- orthorhombic BaNi$_{2}$P$_{4}$, free carriers (electrons): HSE06 with spin–orbit coupling Seebeck coefficient S at T = 600 K and doping concentration 1e+18 cm⁻³ 12 μV K⁻¹, Seebeck coefficient S at T = 600 K and doping concentration 1e+19 cm⁻³ 12 μV K⁻¹, Seebeck coefficient S at T = 600 K and doping concentration 1e+20 cm⁻³ 12 μV K⁻¹, Seebeck coefficient S at T = 600 K and doping concentration 1e+21 cm⁻³ 11 μV K⁻¹